Calculated properties

r²SCAN run on In4Sn2Bi (R-3m) finished: In 5s PDOS at E_F (states/eV/In atom) = 0.13, In 5p PDOS at E_F (states/eV/In atom) = 0.26, Sn 5s PDOS at E_F (states/eV/Sn atom) = 0.069, Sn 5p PDOS at E_F (states/eV/Sn atom) = 0.41, Bi 6s PDOS at E_F (states/eV/Bi atom) = 0.033, Bi 6p PDOS at E_F (states/eV/Bi atom) = 0.50
r²SCAN run on Sc3ZrPt12 (P4/mmm) finished: Sc 3d PDOS at E_F (states/eV/Sc atom) = 0.14, Zr 4d PDOS at E_F (states/eV/Zr atom) = 0.14, Pt 5d PDOS at E_F (states/eV/Pt atom) = 0.65
r²SCAN run on Cu5AgAu4 (Pmmm) finished: Cu 3d PDOS at E_F (states/eV/Cu atom) = 0.095, Ag 4d PDOS at E_F (states/eV/Ag atom) = 0.053, Au 5d PDOS at E_F (states/eV/Au atom) = 0.092
r²SCAN run on La6Mg4Pd13 (Im-3m) finished: La 5d PDOS at E_F (states/eV/La atom) = 0.56, La 4f PDOS at E_F (states/eV/La atom) = 0.047, Pd 4d PDOS at E_F (states/eV/Pd atom) = 0.086
r²SCAN run on Cr2C (Pbcn) finished: Cr 3d PDOS at E_F (states/eV/Cr atom) = 0.64, C 2p PDOS at E_F (states/eV/C atom) = 0.11
r²SCAN run on ScAgSn (P63mc) finished: Sc 3d PDOS at E_F (states/eV/Sc atom) = 0.35, Ag 4d PDOS at E_F (states/eV/Ag atom) = 0.027, Sn 5s PDOS at E_F (states/eV/Sn atom) = 0.003, Sn 5p PDOS at E_F (states/eV/Sn atom) = 0.071
r²SCAN run on Nb2MoRh (P4/mmm) finished: Nb 4d PDOS at E_F (states/eV/Nb atom) = 0.82, Mo 4d PDOS at E_F (states/eV/Mo atom) = 0.31, Rh 4d PDOS at E_F (states/eV/Rh atom) = 0.90
r²SCAN run on La2MgPd4Sn3 (P-4m2) finished: La 5d PDOS at E_F (states/eV/La atom) = 0.81, La 4f PDOS at E_F (states/eV/La atom) = 0.081, Pd 4d PDOS at E_F (states/eV/Pd atom) = 0.24, Sn 5s PDOS at E_F (states/eV/Sn atom) = 0.033, Sn 5p PDOS at E_F (states/eV/Sn atom) = 0.54